First-principles data

Within RPBE ΔSCF on r²SCAN+rVV10 geometries, a surface Ru atom (bonded to 3 H and 9 Ru, and to C of the adsorbate; level with the adsorbate-free surface's top heavy atom) beside intact adsorbed 3-hexyne on (0001) surface of ruthenium with every fcc hollow occupied by one hydrogen atom (coverage 0.99 × 10¹⁴ cm⁻²) (remark: its lab check passed, but had no case like this; at best metastable, as a reacted form is lower; a bond of the surface opens) is found to have a core-level Ru 3d5/2 binding energy (from the Fermi level, calibrated to one measured line) of 279.87 eV and a core-level Ru 3d5/2 binding-energy shift (relative to the substrate's own line) of -0.12 eV.
The band of the O-H stretch of hydrogen-bonded OH bonded to Si (one mode per cell) at the reacting site after the step Hf-O-H* + ZrCl4 → Hf-O-ZrCl3* + HCl (earlier: HfCl4 binds at O-H and loses Cl as HCl, then H2O replaces the grafted group's Cl with OH, releasing HCl (three times)) on α-cristobalite SiO2(101) with 4.9 single silanols per nm² (1.6 nm² cell) was studied in DFT-PBEsol (remark: the product may have lower forms), where its mean length of the stretching bonds equals 0.992 Å.